compound; symmetry; system; theory; maximum mass loss as BF3 [%]
Sn2(BF4)F3; C2/m; species: BF3, start: crystal; r²SCAN+rVV10; 17.8